Calculated properties

| Compound | Space group | Method | Result |
|---|---|---|---|
| YbPO4 | I41/a | r²SCAN | average electron effective mass 50.00 m_0 |
| orthorhombic Ca$_2$Au$_2$Sn | Immm | r²SCAN | ρλ figure of merit along the worst transport axis 63.1 ×10⁻¹⁶ Ω m² |
| triclinic Zr$_2$ON$_2$ | P1 | r²SCAN | calculated E$_g$^dir 1.67 eV |
| Fe2PdO | Ima2 | r²SCAN | number of electrons in occupied 3d states per Fe atom 6.4; normalized first moment of the occupied Fe 3d projected density of states about E$_F$ -3.36 eV; number of electrons in occupied 4d states per Pd atom 9.4; normalized first moment of the occupied Pd 4d projected density of states about E$_F$ -2.89 eV; number of electrons in occupied 2p states per O atom 5.1; normalized first moment of the occupied O 2p projected density of states about E$_F$ -5.69 eV |